r2SCAN+rVV10 run on cluster of 3 Rh atoms on the clean rutile TiO2(110) surface, most stable of the structures adsorbed flat (remark: depends on the slab's thickness) finished: shortest Rh-Rh internuclear distance in the cluster = 2.45 Å, distance to the nearest surface O atom = 2.05 Å, Q_Bader of the cluster = 0.59 e, net Hirshfeld spin moment of the cluster = 2.8 μ_B, binding energy of the cluster to the surface, relative to the free cluster in the same frozen geometry (positive if bound) = 4.90 eV
r2SCAN+rVV10 run on free-standing (111) slab of cubic (Fm-3m) ZrO2 with 5 cation layers, symmetry-restricted, without adsorbates (remark: the same calculation in HSE06 missed its lab check; keeps its phase only while its symmetry is held; the k-mesh can miss a band edge) finished: ionization energy (IE) from the bulk VBM to the mean vacuum level of the two faces = 7.19 eV